Computed values

With r2SCAN+rVV10, we obtain for Ba4Te3 (space group R-3m) a Ba 5p PDOS per atom integrated over occupied states of 6.0, a mean energy of the filled barium 5p states measured from the Fermi level of -14.78 eV, a Te 5s PDOS per atom integrated over occupied states of 1.9, a mean energy of the filled tellurium 5s states measured from the Fermi level of -11.49 eV, a Te 5p PDOS per atom integrated over occupied states of 5.4 and a mean energy of the filled tellurium 5p states measured from the Fermi level of -3.20 eV.